| Compound | Space group | System | Method | Remark | Result |
|---|---|---|---|---|---|
| monoclinic GaN7Sc5Y | Cm | +2.4% biaxial strain parallel to (001) | DFT (PBEsol) | - | average volume per atom 12 A^3/atom |
| cubic MgS | Fm-3m | at the lattice parameters of MgSe | PET-OMat-S (machine-learned potential) | - | longitudinal sound velocity v_l (polycrystalline) 5.900 km/s; S-wave velocity of the polycrystalline material 3.653 km/s; θ_D from elastic constants 435.5 K |
| hexagonal ordered LuIn0.5Ga0.5Se3 | P-6m2 | under 6 GPa | PBE+D3 | - | calculated bandgap 0.0 eV |
| rhombohedral SSeTa | R3m | - | optB88-vdW | - | average volume per atom 21 A^3/atom |
| trigonal ordered Sn0.5Si4.5C | P3 | (0001) biaxial strain, ε_∥ = +2%, ε_⊥ = 0 | HSE06@PBE | - | calculated bandgap 1.1 eV |
| In4GaBN6 | Cm | - | r2SCAN meta-GGA | - | hole eff. mass (directional harmonic avg.) 0.293 m0 |
| orthorhombic ordered Ba0.5Sr0.5ZrO3 | Amm2 | -2.4% [001] uniaxial strain | DFT (PBEsol) | - | lattice constant a 8.336 Å; unit cell dimension b 5.927 Å; c 5.753 Å; mass density 5.882 g/cm3; ⟨d_NN⟩ 2.229 Å; shortest bond length from Zr to its first coordination sphere 2.059 Å |
| rhombohedral AsK4PZn | R3m | - | DFT (PBEsol) | doubtful | hole eff. mass (directional harmonic avg.) 2.253 m0 |